DFT results

BaP2Pt2Sr [P-3m1] by SCAN => density of states within about 0.4 eV of the Fermi energy 0.470 states/eV per atom
CuTaO3 [R-3c] by SevenNet-0+D3(BJ) (machine-learned potential) => elastic stiffness coefficient c44 78.10 GPa, Γ-point frequency of the computational cell's topmost phonon branch 856.8 cm⁻¹, polycrystalline Poisson's ratio ν (Hill average) 0.374, longitudinal wave velocity of the polycrystalline aggregate 5.851 km/s, speed of sound (shear waves, polycrystal) 2.626 km/s, θ_D from elastic constants 394.9 K